r2SCAN with semicore states gives a Ga atom (bonded to 5 O at 1.88 to 2.04 Å) in a-Ga-Zn-O (cation ratio Ga:Zn = 5:1) (no defects, quench #7) (remark: such values missed their lab check; a learned potential made the glass; the sign means little, as η is near 1) a ⁷¹Ga quadrupolar coupling constant C_Q of 31.8 MHz.
r2SCAN with semicore states gives a Ga atom (bonded to 4 O at 1.85 to 1.86 Å) in amorphous 1:4:1 indium-gallium-zinc oxide (no defects, quench #6) (remark: such values missed their lab check; a learned potential made the glass) a ⁷¹Ga quadrupolar coupling constant C_Q of -12.0 MHz.
r2SCAN predicts that a Ga atom (bonded to 5 O; to 4 O without the defect; 2.60 Å from the defect) at interstitial H (charge +1; as a hydroxyl; nearest metals Ga at 2.3 Å, Ga at 2.6 Å, Ga at 2.7 Å, Ga at 3.1 Å and Ga at 3.3 Å) in a-Ga-Zn-O (cation ratio Ga:Zn = 2:1) (remark: such values missed their lab check; a learned potential made the glass; includes a lasting rearrangement of the glass) has a ⁷¹Ga quadrupolar coupling constant C_Q of -23.7 MHz and an electric field gradient asymmetry parameter of 0.52.
HSE06 on r2SCAN geometries predicts that a Ga atom (bonded to 4 O; 2.59 Å from the defect) at interstitial H (charge -1; as H on metal; nearest metals Ga at 1.6 Å, Ga at 2.2 Å, Ga at 2.6 Å, In at 2.8 Å and Ga at 3.1 Å) in a-In-Ga-O (cation ratio In:Ga = 1:2) (remark: such values missed their lab check; a learned potential made the glass; usually not the lowest form at this charge) has a ⁷¹Ga quadrupolar coupling constant C_Q of 20.8 MHz.
LAK on r2SCAN geometries predicts that a Ga atom (bonded to 4 O at 1.77 to 1.90 Å) in a-In-Ga-O (cation ratio In:Ga = 1:1) (no defects, quench #5) (remark: such values missed their lab check; a learned potential made the glass) has a ⁷¹Ga quadrupolar coupling constant C_Q of 25.4 MHz.
LAK on r2SCAN geometries predicts that a Ga atom (bonded to 5 O at 1.83 to 2.29 Å) in a-In-Ga-O (cation ratio In:Ga = 2:1) (no defects, quench #3) (remark: such values missed their lab check; a learned potential made the glass) has a ⁷¹Ga quadrupolar coupling constant C_Q of 27.3 MHz.
r2SCAN gives a Ga atom (bonded to 4 O; 3.71 Å from the defect) at an O vacancy (charge +2; the missing O was bonded to 1 In and 2 Ga; nearest metals Ga at 2.2 Å, Ga at 2.4 Å, Ga at 2.8 Å, Ga at 2.8 Å and In at 2.9 Å) in a-In-Ga-O (cation ratio In:Ga = 1:5) (remark: such values missed their lab check; a learned potential made the glass) a ⁷¹Ga quadrupolar coupling constant C_Q of 14.9 MHz and an electric field gradient asymmetry parameter of 0.61.
HSE06 on r2SCAN geometries predicts that a Ga atom (bonded to 4 O; 2.57 Å from the defect) at an O vacancy holding one H (charge +1; as H on metal; the missing O was bonded to 1 In and 2 Ga; nearest metals Ga at 1.6 Å, Ga at 2.8 Å, In at 2.8 Å, In at 2.9 Å and Zn at 3.2 Å) in amorphous In-Ga-Zn oxide (In:Ga:Zn = 1:2:1) (remark: such values missed their lab check; a learned potential made the glass) has a ⁷¹Ga quadrupolar coupling constant C_Q of 27.1 MHz.
LAK on r2SCAN geometries predicts that a Ga atom (bonded to 4 O; 3.42 Å from the defect) at an O vacancy holding two H (charge +2; as one H on metal and a hydroxyl; the missing O was bonded to 4 Zn; nearest metals Zn at 1.8 Å, Zn at 1.9 Å, Zn at 2.1 Å, Zn at 2.4 Å and Zn at 3.4 Å) in a-Ga-Zn-O (cation ratio Ga:Zn = 1:2) (remark: such values missed their lab check; a learned potential made the glass; the sign means little, as η is near 1) has a ⁷¹Ga quadrupolar coupling constant C_Q of -11.5 MHz.
HSE06 on r2SCAN geometries predicts that a Ga atom (bonded to 4 O; 3.60 Å from the defect) at an O vacancy (charge 0; the missing O was bonded to 1 Ga and 3 Zn; nearest metals Zn at 1.7 Å, Zn at 1.7 Å, Zn at 1.9 Å, Ga at 2.1 Å and Ga at 3.3 Å) in amorphous 1:3:6 indium-gallium-zinc oxide (remark: such values missed their lab check; a learned potential made the glass) has a ⁷¹Ga quadrupolar coupling constant C_Q of 9.7 MHz.
r2SCAN gives a Ga atom (bonded to 4 O; 3.54 Å from the defect) at an O vacancy holding one H (charge -1; as H on metal; the missing O was bonded to 2 In and 1 Zn; nearest metals In at 1.5 Å, In at 1.8 Å, Zn at 2.1 Å, Ga at 3.3 Å and Zn at 3.5 Å) in InGaZnO₄ (amorphous, low density, 5.24 g/cm³) (remark: such values missed their lab check; a learned potential made the glass; it may ionize in a larger cell; metals trap two of the electrons, and in HSE06 such forms are almost never as stable as charge +1) a ⁷¹Ga quadrupolar coupling constant C_Q of -21.3 MHz and an electric field gradient asymmetry parameter of 0.77.
HSE06 on r2SCAN geometries gives a Ga atom (bonded to 4 O; 3.42 Å from the defect) at an O vacancy with one H 2.1 Å away (charge -1; as H on metal; the missing O was bonded to 3 In; the metals nearest to the vacant site are In at 1.8 Å, In at 2.1 Å, In at 2.5 Å, In at 3.7 Å and In at 3.7 Å) in amorphous 3:1:2 indium-gallium-zinc oxide (remark: such values missed their lab check; a learned potential made the glass; the structure isn't a minimum in HSE06; it may ionize in a larger cell; metals trap two of the electrons, and in HSE06 such forms are almost never as stable as charge +1; the sign means little, as η is near 1) a ⁷¹Ga quadrupolar coupling constant C_Q of -13.6 MHz.
HSE06 on r2SCAN geometries predicts that a Ga atom (with a share of the trapped electrons; neighbours O at 1.86, 1.90 and 1.94 Å; nearest metal Ga at 2.49 Å; 3.08 Å from the defect) at interstitial H (charge -1; as a hydroxyl; nearest metals Ga at 2.5 Å, Zn at 2.6 Å, Zn at 2.8 Å, Zn at 2.8 Å and Ga at 3.1 Å) in a-Ga-Zn-O (cation ratio Ga:Zn = 1:1) (remark: such values missed their lab check; a learned potential made the glass; metals trap two of the electrons; includes a lasting rearrangement of the glass; the sign means little, as η is near 1) has a ⁷¹Ga quadrupolar coupling constant C_Q of 15.6 MHz and an electric field gradient asymmetry parameter of 0.82.
HSE06 on r2SCAN geometries gives a Ga atom (bonded to 5 O; 3.93 Å from the defect) at interstitial H (charge -1; as a hydroxyl; nearest metals Ga at 2.5 Å, In at 2.7 Å, Ga at 2.9 Å, In at 2.9 Å and Ga at 3.1 Å) in amorphous 2:3:1 indium-gallium-zinc oxide (remark: such values missed their lab check; a learned potential made the glass; metals trap two of the electrons, and in HSE06 such forms are almost never as stable as charge +1) a ⁷¹Ga quadrupolar coupling constant C_Q of 21.3 MHz.
r2SCAN gives a Ga atom (bonded to 4 O; 3.57 Å from the defect) at an O vacancy (charge 0; the missing O was bonded to 2 Ga and 1 Zn; nearest metals Ga at 1.5 Å, Ga at 1.7 Å, Zn at 2.0 Å, Zn at 3.5 Å and Ga at 3.6 Å) in amorphous In-Ga-Zn oxide (In:Ga:Zn = 1:1:2) (remark: such values missed their lab check; a learned potential made the glass) a ⁷¹Ga quadrupolar coupling constant C_Q of 13.2 MHz and an electric field gradient asymmetry parameter of 0.49.
LAK on r2SCAN geometries gives a Ga atom (bonded to 4 O; 2.07 Å from the defect) at an O vacancy (charge +2; the missing O was bonded to 2 Ga and 2 Zn; nearest metals Ga at 2.1 Å, Zn at 2.2 Å, Zn at 2.4 Å, Ga at 2.4 Å and Zn at 3.2 Å) in amorphous In-Ga-Zn oxide (In:Ga:Zn = 2:1:3) (remark: such values missed their lab check; a learned potential made the glass) a ⁷¹Ga quadrupolar coupling constant C_Q of 32.3 MHz.
LAK on r2SCAN geometries predicts that a Ga atom (bonded to 4 O; 2.74 Å from the defect) at interstitial H (charge +1; as a hydroxyl; nearest metals In at 2.6 Å, In at 2.6 Å, Ga at 2.6 Å, Ga at 2.7 Å and In at 3.0 Å) in amorphous In-Ga-Zn oxide (In:Ga:Zn = 3:2:1) (remark: such values missed their lab check; a learned potential made the glass) has a ⁷¹Ga quadrupolar coupling constant C_Q of 8.8 MHz.
r2SCAN gives a Ga atom (bonded to 4 O; 3.85 Å from the defect) at an O vacancy (charge +2; the missing O was bonded to 3 Ga; nearest metals Ga at 2.1 Å, Ga at 2.2 Å, Ga at 3.0 Å, Ga at 3.1 Å and Ga at 3.3 Å) in amorphous Ga2O3 (remark: such values missed their lab check; a learned potential made the glass) a ⁷¹Ga quadrupolar coupling constant C_Q of -21.3 MHz and an electric field gradient asymmetry parameter of 0.23.